Within DFT-PBEsol, Hf3Nb2Pt [Cmmm] is found to have a calculated VBM–CBM gap of 0.00 eV.
rhombohedral BiAlO3 [R3c] ((11-20) biaxial strain, ε = +0.5%) was studied in DFT-PBEsol, where its calculated VBM–CBM gap equals 2.78 eV.